Simulation summary

| Crystal | Symmetry | System | Functional | Remark | Surface formation energy [J/m^2] |
|---|---|---|---|---|---|
| Sc1 Zr7 | Immm | (100)-oriented surface, d_slab = 7.8 Å | hybrid DFT (HSE06) | doubtful: it includes the strain energy of another functional's geometry | 1.90 |